Calculated properties

cubic perovskite SrTiO3, K substituting for Sr by r2SCAN meta-GGA (remark: the perfect host is probably unstable at 0 K) => QTAIM charge of the K atom with the defect in the -1 charge state 0.82 e
ferroelectric LiNbO3 in R3c, K on Li's site by r2SCAN meta-GGA => QTAIM charge of the K atom with the defect in the +4 charge state 0.83 e, QTAIM charge of the K atom with the defect in the 0 charge state 0.79 e